Task: estimate the PBE0-1/3 result for Mg2SiGeO6 (C2/m).
Answer: calculated VBM–CBM gap 7.26 eV

Task: estimate the HISS+SOC result for TiNbC (R3m).
Answer: calculated VBM–CBM gap 0.00 eV